Sc2Se2Te (space group I-4m2) | SevenNet-0 (machine-learned potential) | ΔHf -1.36 eV atom⁻¹